{"formula": "AuCl6Cs2Sb", "sg": "P4/mmm, No. 123", "case": "at 1 gigapascals", "xc": "optB88-vdW", "remark": "doubtful", "density of states at the Fermi level [states/eV per atom]": 0.159}
{"formula": "barium lead tin oxide (BaPbSn2O6)", "sg": "P4/mmm, No. 123", "case": "uniaxial strain ∥ [110]: -3%, transverse dimensions constant", "xc": "GGA-PBE", "calculated E_g [eV]": 1.02}
{"formula": "S2Se2TaW", "case": "ultrathin sheet", "xc": "GGA-PBE", "density of states within about 0.2 eV of the Fermi energy [states/eV per atom]": 0.475}
{"formula": "sodium manganese silicate", "sg": "Pmn2_1, No. 31", "xc": "r²SCAN", "maximum local spin moment [μ_B]": 4.490}
{"formula": "ruthenium tungsten oxide (RuWO5)", "sg": "P4/mmm, No. 123", "xc": "vdW-DF-C09", "density of states within about 0.4 eV of the Fermi energy [states/eV per atom]": 0.507, "spin polarization near E_F [%]": 14.46, "maximum local spin moment [μ_B]": 0.759}
{"formula": "tungsten niobium rhenium sulfide (WNb2ReS8)", "sg": "Pmm2, No. 25", "xc": "GFN1-xTB (tight binding)", "remark": "doubtful: it relaxed to a cell whose proportions differ from the given one's by over 8%", "mean atomic volume [Å^3/atom]": 16.1}
{"formula": "MgCdSn2O4", "sg": "Amm2", "xc": "GGA-PBE", "unit-cell parameter a [Å]": 3.255, "unit-cell edge length b [Å]": 9.049, "c-axis length [Å]": 8.523, "D_calc [g/cc]": 5.796, "mean nearest-neighbour distance [Å]": 2.136}
{"formula": "Pb3ZrTi2O9", "sg": "Cmmm", "xc": "LDA", "conduction-band effective mass [m_0]": 0.65}
{"formula": "scandium aluminate", "sg": "Cm, No. 8", "xc": "r2SCAN+rVV10", "calculated E_g [eV]": 4.81}
{"formula": "iridium molybdenum oxide (IrMoO5)", "sg": "Amm2, No. 38", "case": "-0.8% biaxial strain parallel to (001)", "xc": "GGA-PBEsol", "unit-cell parameter a [Å]": 3.723, "unit-cell edge length b [Å]": 3.877, "c-axis length [Å]": 12.39, "D_calc [g/cc]": 6.839, "mean nearest-neighbour distance [Å]": 1.873, "min. O–1NN distance [Å]": 1.778}
{"formula": "Ga4AlAs5", "sg": "Imm2", "xc": "PBE0@PBE", "calculated E_g [eV]": 2.07, "experiment": "Al0.2Ga0.8As (alloy, F-43m): band gap 1.7 eV (film, host layers of quantum well solar cell)"}
{"formula": "copper indium gallium oxide (Cu2InGaO4)", "sg": "P-3m1, No. 164", "case": "-2.4% biaxial strain parallel to (0001)", "xc": "MACE-MPA-0 (machine-learned potential)", "remark": "without LO-TO splitting", "top zone-centre optical mode [cm⁻¹]": 662}
{"formula": "gold tin antimonide (AuSn8Sb)", "sg": "C222, No. 21", "case": "under biaxial strain of -2.4% in the (001) plane, other dimensions fixed", "xc": "PET-OMAD-S (machine-learned potential)", "ΔE vs. the undeformed cell [meV/atom]": 11.79, "mean in-plane stress σ_∥ (positive = tensile) [GPa]": -3.154}
{"formula": "silver vanadium niobium oxide (Ag2VNbO6)", "sg": "Fm-3m, No. 225", "xc": "GGA-PBEsol", "mean atomic volume [Å^3/atom]": 11.3}
{"formula": "O8SiSn2Zr", "sg": "C2/m, No. 12", "xc": "GGA-PBE", "conduction-band effective mass [m_0]": 0.30}
{"formula": "intermetallic CoCu3Al3", "sg": "Imm2, No. 44", "case": "+2.25% biaxial strain parallel to (100)", "xc": "MACE-MPA-0 (machine-learned potential)", "mean atomic volume [Å^3/atom]": 13.1}